1. second transition state in the aqueous cleavage of the Si-F bond of Si(OH)3-F by water, no further explicit waters, etchant at 1 mol/L, associative path; at this point: Si-F breaks and H transfer: ωB97M-V/SMD//B3LYP-D4 Si-F Wiberg bond order (bond to the leaving group) 0.20, intrinsic atomic orbital charge on the central Si 1.96 e, intrinsic atomic orbital charge on the leaving F -0.72 e
2. intermediate in the aqueous cleavage of the Si-O bond of Si(OH)-O at a corner of the cube Si8O12, whose other corners bear H (a cluster model of SiO2) by HF2⁻, 3 further explicit waters, etchant at 1 mol/L, associative path; at this point: adduct: ωB97M-V/SMD//B3LYP-D4 Si-F Wiberg bond order (new bond) 0.46